Simulation summary

| Compound | Symmetry | Case | Method | Remark | Result |
|---|---|---|---|---|---|
| monoclinic Na$_{2}$GeHfSe$_{4}$ | P2/m | neutral Na vacancy (site 2 of 2), 32-atom supercell | r²SCAN | - | average outward relaxation of the first-neighbor shell around the defect 0.009 Å; greatest distance moved by any host atom 0.074 Å |
| orthorhombic Ba$_{2}$CdS$_{3}$ | Pnma | Ca dopant on a Ba site (10-fold site), substituted fraction x = 1/16 | LDA | doubtful: it includes the strain energy of another functional's geometry | substitution energy 0.70 eV |
| tetragonal rubidium lithium fluoride RbLi2F3 | #139 | (100) surface, 3.9 Å film | HISS | - | conduction band minimum below the vacuum level 0.76 eV |
| trigonal Ti$_{2}$As | P31m | neutral Ti vacancy (12-fold site), supercell size: 54 atoms, chemical potential limit: As-rich | r2SCAN+D3(BJ) | - | E$_{form}$ -0.90 eV |
| rhombohedral Sr$_{3}$ScCrO$_{6}$ | R-3c | P dopant on an O site, substituted fraction x = 1/24 | r²SCAN | not the ground state | substitution energy 6.99 eV |
| Nb2FePtSn2 | Fdd2 | Tl substituting for Sn, 1 in 8 | r²SCAN | - | largest single-site spin moment (m$_{max}$) 1.433 Bohr magnetons |
| VSnSSe3 | Pm | sheet, 2 layers | rev-vdW-DF2 | - | D(E) averaged from about 0.2 eV below to about 0.2 eV above E$_{F}$ 0.562 states/eV per atom; largest single-site spin moment (m$_{max}$) 1.005 Bohr magnetons |
| trigonal UV$_{2}$O$_{6}$ | P-31m | Nb dopant on a vanadium site, with 25% niobium | r²SCAN | doubtful | D(E) averaged from about 0.4 eV below to about 0.4 eV above E$_{F}$ 0.265 states/eV per atom; spin polarization near the Fermi level 99.18 % |